r²SCAN run on S substituting for Si at the coincidence interface of Pnma NiSi(010) with Ta-terminated WC-type TaN(0001), energetically preferred site, 1.42 nm² of interface per solute atom, 5:19 surface cells matched at 7.4°, mismatch strain of 3.5% and -3% taken up by TaN (remark: an idealized interface, with no sites tried inside the TaN) finished: nearest Ni neighbour distance from the S solute = 2.18 Å, nearest Ta neighbour distance from the S solute = 2.44 Å, nearest Si neighbour distance from the S solute = 3.00 Å, Bader charge of solute S = -1.02 e, site volume of the S solute from Voronoi tessellation = 12.8 Å3